Computed values

IGZO (InGaZnO4) (space group P2/m), Au_Ga defect, chemically ordered cations, lowest-energy relaxed structure in each charge state
functional: HSE06
remark: the supercell may bias an open shell's anisotropy; not checked against measurements
sensitivity of the defect formation energy to biaxial tensile strain in the (001) plane, charge state +1, electron chemical potential at the VBM: -56 meV/%
formation energy change per unit tensile strain under [100] uniaxial stress, q = +1, EF at the valence band maximum: 28 meV/%

low quartz (silicon dioxide), P_Si-B_Si pair, most stable geometry for each charge state
functional: HSE06
remark: the supercell may bias an open shell's anisotropy; not checked against measurements
sensitivity of the defect formation energy to biaxial tensile strain in the (001) plane, charge state +1, electron chemical potential at the VBM: 127 meV/%
minimum ∂E_form/∂ε over orientations, uniaxial tension along [100] with lateral relaxation, charge state +1, Fermi level at Ev: 41 meV/%
strain coefficient of the formation energy (tension positive) for uniaxial loading along [100] with free lateral relaxation, most positive over orientations, charge +1, Fermi level at EV: 73 meV/%

alpha-aluminium oxide, V_O-Si_Al pair, most stable geometry for each charge state
functional: DD-r2SCAN
remark: the supercell may bias an open shell's anisotropy; not checked against measurements
sensitivity of the defect formation energy to biaxial tensile strain in the (001) plane, charge state -2, electron chemical potential at the VBM: -567 meV/%
minimum ∂E_form/∂ε over orientations, uniaxial tension along [100] with lateral relaxation, charge state -2, Fermi level at Ev: -275 meV/%
strain coefficient of the formation energy (tension positive) for uniaxial loading along [100] with free lateral relaxation, most positive over orientations, charge -2, Fermi level at EV: -83 meV/%

beta-silicon nitride, O_N-C_Si pair, most stable geometry for each charge state
functional: HSE06
remark: the supercell may bias an open shell's anisotropy; not checked against measurements
dE_f/dε for biaxial strain in the (001) plane, tension positive, q = 0: 15 meV/%
lowest slope of formation energy vs. tensile strain among defect orientations, uniaxial stress along [100], charge 0: -74 meV/%
rate of change of the formation energy with uniaxial-stress tensile strain along [100], q = 0, highest value over orientations: 115 meV/%